Simulation summary

Formula; Case; Theory; Remark; Ea,rev (from separately adsorbed products) [eV]
elementary step HCOOH* + F* ⟶ HCOO* + HF* on F-precovered Mo(110) at 7.1 F per nm²; 1.12 nm² cell; rev-vdW-DF2; "this method missed its lab check on clean surfaces' barriers; the layer rearranges into a higher form than its reference, and a lower one may exist; an adsorbed state may be short-lived"; 0.10